rhombohedral ordered Cd0.4Zn0.6Se0.6Te0.4 (R3m), ε_biax = -1% in the (11-20) plane by GGA-PBEsol => softest optical mode frequency at q = 0 (negative if unstable) 23.79 cm^-1
tetragonal PtAg3 (P4/mmm) by LDA => cell volume per atom 15.6 Å3/atom
tetragonal Cr2FeCoAl8 (I4/mmm) by WC (remark: not the ground state) => DOS near E_F (about ±0.4 eV) 0.450 states/eV per atom, spin polarisation in the vicinity of the Fermi level -8.00 %, largest local magnetic moment (spin contribution) 1.913 Bohr magnetons
wolframite-type ScTaO4 (P2/c) by r2SCAN+D3(BJ) => cell volume per atom 11.6 Å3/atom
hexagonal ordered Ge0.5Si0.5C (P-6m2), -0.5% uniaxial deformation along [11-20] by rev-vdW-DF2 => calculated band-gap energy 1.48 eV
Ir2AsPO8 (Imm2) by HSE => total magnetic moment per atom 0.00 μB per atom
TiCuAl4 (P4/mmm) by HSE => calculated band-gap energy 0.00 eV
cubic CaGeO3 perovskite (Pm-3m) by r²SCAN => calculated band-gap energy 1.71 eV